Simulation summary

Task: estimate the RPBE result for P solute at the Σ9(221)[1-10] STGB in fcc Cu (A = 0.77 nm² per solute) (remark: only its sign in r2SCAN was checked against measurements).
Answer: change in Griffith work of interfacial separation per solute atom (Rice-Wang, negative if embrittling), solute at the energetically preferred site on either fracture surface -0.59 eV

Task: estimate the RPBE result for Ta at the Σ11 (113) symmetric tilt grain boundary about [1-10] in bcc Mo (A = 0.99 nm² per solute) (remark: only its sign in r2SCAN was checked against measurements).
Answer: Rice-Wang change in work of separation per solute atom, solute left in its as-cleaved position (negative if embrittling) 0.57 eV